We ran HSE06+D3(BJ) on Ga4TeSeS2 [#8] (ε_biax = +2% in the (100) plane) and found that its minimum optical phonon frequency ω_min at the Γ point (imaginary modes negative) is 60.43 cm^-1.